Within HSE06, interstitial fluorine paired with manganese on the gallium site in gallium mononitride (charge +1, spin 1, about Cs symmetry, nucleus: Ga with 4 N at 1.92 to 1.97 Å, 3.22 Å from the atom with the most spin, mean of 2 alike) (remark: may be spin-contaminated) is found to have an e²qQ/h for ⁶⁹Ga of 16.6 MHz, an asymmetry parameter η of 0.38, a net spin within the atom's Voronoi cell of 0.005 electrons, a s-projected spin magnetization within the atom's PAW sphere of 0.004 electrons, a N<sub>p</sub>↑ − N<sub>p</sub>↓ in the atom's PAW sphere of 0.004 electrons and a d-projected spin magnetization within the atom's PAW sphere of -0.003 electrons.